Simulation summary

With r2SCAN meta-GGA, we obtain for the hydrogen–selenium complex (H_i–Se_Si) in diamond cubic silicon (space group Fd-3m) (charge +1, C3v symmetry, atom: the defect's H, with 1 Si as neighbours) a single-atom (Einstein) wavenumber (stiffest axis, with all other atoms held) of 1938 cm-1, a single-atom (Einstein) wavenumber (middle axis, with all other atoms held) of 794 cm-1 and a single-atom (Einstein) wavenumber (softest axis, with all other atoms held) of 785 cm-1.